Benchmark for W2Os (P42/mnm)

Band gap. Calculations give 0.00 eV with r²SCAN. Experiment gives 0 eV (D8_b (FeCr type), a metal, no gap).